compound; symmetry; functional; result
rhombohedral Ag6Ga7O14; R-3; r2SCAN; "calculated density 6.84 g/cm³; decomposition energy ΔE_d (compound minus competing phases) 39 meV/atom; cohesive energy E_c 4.27 eV atom⁻¹; N(E_F) 0.24 per eV per atom"
HgInAsSe; R3m; r2SCAN+rVV10; "calculated density 6.82 g/cm³; decomposition energy ΔE_d (compound minus competing phases) 24 meV/atom; cohesive energy E_c 2.59 eV atom⁻¹"